DFT results

Calculations on Pu(HSO4)2(SO4) (P-1) with r²SCAN+U yield an other spins edge below the valence band top of 0.04 eV and an other spins edge above the conduction band bottom of 1.05 eV.
With r²SCAN+rVV10, we obtain for C₆H₆ClN₃ (P2₁/c) a mean Bader charge (C) of 0.46 e, a mean Bader charge (H) of 0.33 e, a mean Bader charge (N) of -1.33 e and a mean Bader charge (Cl) of -0.77 e.